Formula  Symmetry  Case  Method  Remark  Result
orthorhombic B2Ru  -  iron-on-ruthenium substitution, 1 in 8  WC  doubtful: it includes the strain energy of another functional's geometry  substitution energy 0.2 eV
PdRuSi2 (001) surface  P21, No. 4  14.2 Å film  PET-OMAD-S (machine-learned potential)  -  surface energy 1.9 J/m2
Ga2IrLi  I4/mmm, No. 139  neutral iridium-on-lithium antisite defect, under +1.5% of biaxial strain in the (001) plane, 32-atom cell, from the pure elements  PET-OMAD-S (machine-learned potential)  -  formation energy 0.1 eV
ordered W0.5Mo0.5O3  Amm2, No. 38  -  revPBE  -  computed smallest direct gap 0.963 eV
C15 Mo2Zr  Fd-3m, No. 227  tantalum-on-zirconium substitution, 1 in 8  LDA  -  density of states within about 0.4 eV of the Fermi level 0.643 states/eV per atom
MgSSeSn (11-20) surface  R3m, No. 160  3.9 Å film  HSEsol  -  ionization energy 5.7 eV
H6KRb2Sc (110) surface  Fm-3m, No. 225  9.7 Å film  PBE  -  electron affinity 2.0 eV
HfPtSe2Te2  P3m1, No. 156  neutral hafnium monovacancy, 24-atom cell, from the pure elements  optB88-vdW  doubtful: it includes the strain energy of another functional's geometry  formation energy 4.7 eV
MoS2Se2Ta  P-6m2, No. 187  iron-on-tantalum substitution, 1 in 4  r2SCAN+D3(BJ)  -  lattice constant a 3.280 Å; lattice constant c 12.52 Å; mean distance from the doped site to its 6 nearest neighbours 2.346 Å; change in volume per atom -2.463 %
B27 SiTi (001) surface  -  4.9 Å film  LDA  -  mean distance to the nearest neighbour 2.434 Å; distance between the film's outermost nuclei 4.274 Å; shortest distance between two atoms 2.352 Å
Ni3Sn4 (001) surface  C2/m, No. 12  15.3 Å film  PBE  -  work function 4.3 eV
MnFe2CoNi2  P2/m  (001) surface, 6.1 Å film  PBE  -  surface energy 1.9 J/m2
HfZr2TiO8  I-4  Sb substituting for Ti, 1 in 4  PBEsol  -  substitution energy 6.4 eV
Se2Si  Ibam, No. 72  neutral selenium-on-silicon antisite defect, 36-atom cell, Se-rich  r2SCAN+D3(BJ)-ATM  doubtful: it includes the strain energy of another functional's geometry  formation energy 1.7 eV
AsCdHgI  R3m, No. 160  -  LDA  -  formation energy -0.2 eV/atom
AlB5NP5  P31m, No. 157  -  PBEsol+D3  doubtful: it includes the strain energy of another functional's geometry  energy of mixing from Al6P5N and B6P5N in the P31m structure 121.9 meV/atom